DFT results

| Crystal | Symmetry | Case | Functional | Remark | Result |
|---|---|---|---|---|---|
| Ti₂As₃S | #99 | - | mTASK | doubtful | average DOS within approximately ±0.2 eV of the Fermi level 0.246 states/eV per atom |
| Y2H2Se3S | Pm | - | rVV10 | - | atomic volume 24 Å^3/atom |
| LaTeF | #166 | - | hybrid DFT (HSE06) | - | computed band gap 1.6 eV |
| Zn₅MgSSe₅ | #8 | - | GW (G0W0@r2SCAN) | - | computed band gap 2.3 eV |
| HfWSi | Fmmm | - | PET-OMat-S (machine-learned potential) | without LO-TO splitting | highest phonon wavenumber at q = 0 (without LO–TO splitting) 424 cm⁻¹ |
| Ga₃AlN₂PAs | #8 | - | SevenNet-l3i5 (machine-learned potential) | - | highest Γ-point phonon frequency of the simulation cell 481.5 cm⁻¹; alloy formation enthalpy from the I-42m parent compounds Ga₄N₂PAs and Al₄N₂PAs -4.329 meV/atom |
| Al₂NiY | #123 | - | hybrid DFT (HSE06) | - | average DOS within approximately ±0.4 eV of the Fermi level 0.493 states/eV per atom |
| cubic perovskite ZnAgF₃ | - | cell parameters taken from KZnF₃ | DFT (r2SCAN) | - | average nearest-neighbour interatomic distance 2.191 Å; Ag-site bond length averaged over the 12 nearest neighbours 2.861 Å |